Compound & Symmetry & Theory & Theoretical smallest vertical gap minus fundamental gap at the TASK level [eV] \\
\hline
ZnSc2Se4 & Fd-3m & TASK & 0.00 \\
Ba$_{3}$Zr$_{2}$O$_{7}$ & I4/mmm, no. 139 & TASK & 0.06 \\
Si$_{2}$Se & Cmcm, no. 63 & TASK & 0.00 \\
Ba$_{2}$Ti$_{6}$O$_{11}$N$_{2}$ & Cm, no. 8 & TASK & 0.03 \\
NaOCN & R3m & TASK & 0.18 \\
AgIn(SeO$_{4}$)$_{2}$ & C2/m, no. 12 & TASK & 0.16 \\
Ba2MgGe2O7 & P-421m & TASK & 0.11 \\
Sr3Al2As4 & C2/c & TASK & 0.00 \\
Ba$_{2}$SrO$_{3}$ & P$\bar{3}$m1, no. 164 & TASK & 0.00 \\
CsCu$_{2}$Sc$_{3}$Se$_{6}$ & C2/m, no. 12 & TASK & 0.21 \\
Cu$_{3}$ScSe$_{3}$ & R$\bar{3}$, no. 148 & TASK & 0.11 \\